When electron-impact ion-pair formation from gas-phase SiHI giving SiI⁺ and H⁻ is calculated with ωB97M-V//ωB97X-D3(BJ) (remark: not checked against measurements), the thermodynamic threshold (T = 0 K) is 9.41 eV.
When CH3NH2 adsorbed on Ni/Si-terminated NiSi(111) is calculated with rev-vdW-DF2 (remark: this method missed its lab check on binding energies), the Gibbs free energy change on adsorption (harmonic) at 200 °C and 10 Pa is -0.19 eV, the Gibbs free energy change on adsorption (harmonic) at 300 °C and 10 Pa is 0.05 eV and the Gibbs free energy change on adsorption (harmonic) at 400 °C and 10 Pa is 0.30 eV.
When the reaction O-[C6H11]* + Hf(NMe2)4 → O-Hf(NMe2)3* + [C6H11]NMe2 (Hf(NMe2)4 = tetrakis(dimethylamido)hafnium) at a full inhibitor layer of 3-hexyne (bound by hexyne + H* → C6H11*; 2.5 per nm²), less one molecule per cell, on amorphous HfO2 film surface with an areal OH density of 6.7/nm² (supercell area of 1.19 nm²) is calculated with HSE06-D3(BJ)//r2SCAN+rVV10 (remark: not checked against measurements; an unconfirmed saddle; one patch of a glass that a learned potential made), the transition-state level, with the zero of energy at the separated reactants is 0.29 eV and the surface reaction barrier starting from the adsorbed state is 1.46 eV.
When H_i in beta-silicon nitride (net magnetization 1 μB (q = 0), 0 μB (q = -1), metastable geometry for q = -1) is calculated with HSE06 (remark: one charge is never the lowest (negative U); one vibration describes it poorly; such values missed their lab check), the Huang–Rhys S of the final charge state 0 after a vertical transition at the geometry of charge state -1 is 37, the effective phonon energy ħΩ in charge state 0, along the 0/-1 configuration coordinate is 52 meV, the Huang–Rhys S of the final charge state -1 after a vertical transition at the geometry of charge state 0 is 16, the effective phonon energy ħΩ in charge state -1, along the 0/-1 configuration coordinate is 96 meV and the free-to-bound emission linewidth at 0 K (electron capture in charge state 0) is 0.45 eV.
We ran RPBE ΔSCF on r2SCAN+rVV10 geometries on a Cl atom (bonded to 3 Mo of the surface; one of 2 alike) of reacted SOCl2 (split into S (on Mo), O (on Mo) and 2 × Cl (on Mo)) on bare Mo(110) surface (adsorbed at a surface density of 0.89 × 10¹⁴ per cm²) (remark: not checked against measurements; other products may be lower) and found that its Cl 2p3/2 CLS vs. S-bonded Cl in gas-phase SOCl2 (WF of the adsorbate-free surface added) is -2.50 eV.
We ran PBEsol + Boltzmann transport with a constant relaxation time on rock-salt yttrium monosulfide (DFT-r2SCAN optimised crystal structure) (remark: the same calculation in r2SCAN missed its lab check on Hall coefficients for a constant mean free path) and found that its ordinary RH at 295 K (low-field limit, negative if electron-like) is -2.20 ×10⁻¹⁰ m³/C.
We ran harmonic transition-state theory on RPBE//rev-vdW-DF2 on the reaction Cu(dmap)2* → Cu(dmap)* + dmap* on Al-terminated θ-CuAl2(001) precovered with 5.5 CH3 per nm² (1.83 nm² cell, dmap: 1-dimethylamino-2-propoxide) (remark: the surface itself rearranges; the layer rearranges into a higher form than its reference, and a lower one may exist; may be too fast, as any rise to the separated fragments isn't counted) and found that its log10(kf/s⁻¹) at 200 °C is 10.9, its log10(kf/s⁻¹) at 300 °C is 11.1, its log10(kf/s⁻¹) at 400 °C is 11.3 and its log10 of the reactive sticking probability at 300 °C, assuming no blocking by the layer is -4.3.
We ran r2SCAN+rVV10 on wurtzite Al0.83Sc0.17N with La on 16.7% of the cation sites (stress-free, one quasi-random Al32Sc8La8N48 cell) (remark: this method missed its lab check) and found that its thickness-extensional coupling factor squared, k_t² is 10.6 %.
When the reaction SiHClI(g) → SiHI(g) + Cl(g) is calculated with r2SCAN-D4//ωB97X-D3(BJ) (remark: not checked against measurements), the bond dissociation energy (BDE) at 0 K is 3.62 eV.
We ran r2SCAN+rVV10 on polar orthorhombic (Pca21) ZrO2 with Ca on 3.12% of the cation sites, compensating vacancies on 1.56% of the O sites and uncompensated vacancies on 3.12% of the O sites (stress-free, one quasi-random Zr31CaO61 cell, single domain, axis 1 the long one and 3 along the polarization as counted from fluorite) and found that its clamped-ion term e33^(0) is 0.60 C m⁻², its internal-strain term of e33 is -2.46 C m⁻² and its clamped-ion elastic stiffness C33 is 404 GPa.
We ran transition-state theory on HSE06-D3(BJ)//r2SCAN+rVV10 on MoOCl4 adsorbed on a full inhibitor layer of (dimethylamino)trimethylsilane (bound by SiMe3(NMe2) + H* → SiC3H9* + C2H7N; 2.7 per nm²), less one molecule per cell, on amorphous Al2O3 film surface with an areal OH density of 7.2/nm² (1.11 nm² periodic slab, gas held at 10 Pa) (remark: not checked against measurements; one patch of a glass that a learned potential made; the slab has a lower form; with estimated vibrations) and found that its log10 of the equilibrium fractional coverage by the intact molecule at 400 °C, ignoring reactions is -6.0.
When w-AlN:B with B at 16.7% of cation sites, filling adjacent (0001) cation layers successively (no applied stress or strain, modeled with an Al40B8N48 cell) is calculated with HSE06 (remark: the same calculation in r2SCAN+rVV10 missed its lab check), the ε∞ perpendicular to c is 4.21 and the out-of-plane optical dielectric constant (parallel to c) is 4.34.